DFT results

GaAgMgBa (space group R3m) / PBEsol / lowest q = 0 optical phonon frequency ν_opt (minus sign if imaginary) 61.56 cm-1
Ag5La (space group F-43m), neutral silver vacancy (VAg) (6-fold site), 24-atom simulation cell / r2SCAN / D(E) averaged from about 0.4 eV below to about 0.4 eV above E_F 0.485 states/eV per atom